MoO3-II in P21/m, N substituting for O (site 2 of 3), 1 in 24 by rVV10 => net spin magnetic moment per cell 1 μ_B, highest spin moment of any atom 0.544 μ_B
BiSbSTe<sub>2</sub>, tin incorporated on the bismuth sublattice in a sheet, 1-in-4 replacement by GGA-PBE (remark: doubtful: the moment doesn't fit the electron count, so bands are partly filled on this k-mesh) => net spin magnetic moment per cell 0.504 μ_B, highest spin moment of any atom 0.082 μ_B